DFT results

1. ordered Ca0.5Sr0.5ZrO3 (#123): r2SCAN electron effective mass 0.52 m_e